According to r²SCAN+rVV10, PdP4S5 [P42/mnm] has a formation enthalpy of -0.27 eV/atom. At the r²SCAN+rVV10 level, Ti2O3(C2O4) [C2/m] shows a formation enthalpy of -2.33 eV/atom.